{"compound": "Ti4Fe2As3", "space_group": "Amm2, orthorhombic", "method": "DFT-LDA", "density of states within about 0.2 eV of the Fermi level [states/eV per atom]": 0.852, "spin polarisation near the Fermi level [%]": -24.52, "largest spin moment on one atom [μB]": 1.750}
{"compound": "orthorhombic MnAl6", "system": "antimony-for-aluminum substitution (Sb_Al) (site 1 of 3), 1 in 24", "method": "r2SCAN+rVV10", "substitution energy [eV]": 1.04}
{"compound": "InGa2N3", "space_group": "Pmn2_1, orthorhombic", "method": "DFT (r2SCAN)", "volume [Å³/atom]": 12.7}
{"compound": "V6AlGe", "space_group": "Pm-3, cubic", "system": "lead-for-germanium substitution (Pb_Ge), 1 in 4", "method": "DFT (r2SCAN)", "density of states within about 0.4 eV of the Fermi level [states/eV per atom]": 1.154, "spin polarisation near the Fermi level [%]": -16.28, "net spin moment of the cell [μB]": 9.696, "largest spin moment on one atom [μB]": 0.454}
{"compound": "(110)-oriented Ti4IrCo surface", "space_group": "P4/mmm, tetragonal", "system": "8.5 Å film", "method": "r2SCAN+rVV10", "net magnetic moment [μB/atom]": 0.23}
{"compound": "RuCu3Al8", "space_group": "Pm-3m, cubic", "system": "silicon-for-aluminum substitution (Si_Al), 1 in 32", "method": "DFT (PBEsol)", "substitution energy [eV]": 0.00}
{"compound": "Ba2Pb6Se5S3", "space_group": "I4/mmm", "method": "vdW-DF2", "remark": "doubtful: it includes the strain energy of another functional's geometry", "formation energy [eV/atom]": -1.02}
{"compound": "Li3TaNb2Co3Al3", "space_group": "Imm2, orthorhombic", "method": "DFT (PBEsol)", "bulk modulus [GPa]": 158}
{"compound": "CaGe2O5", "space_group": "P-1", "system": "As substituting for Ge (site 3 of 3), 1 in 8", "method": "DFT (PBEsol)", "net spin moment of the cell [μB]": 0.944, "largest spin moment on one atom [μB]": 0.222}
{"compound": "6R-tantalum disulfide", "method": "vdW-DF2", "density of states within about 0.4 eV of the Fermi level [states/eV per atom]": 0.604}
{"compound": "TaCo3", "space_group": "P6_3/mmc, hexagonal", "system": "copper-for-cobalt substitution (Cu_Co), 1 in 18", "method": "SevenNet-0 (machine-learned potential)", "substitution energy [eV]": 0.47}
{"compound": "Zr2Co2Cu", "space_group": "P4/mbm", "system": "(100) surface, 13.2 Å film", "method": "optB88-vdW", "remark": "doubtful: it includes the strain energy of another functional's geometry", "surface energy [J/m2]": 2.24}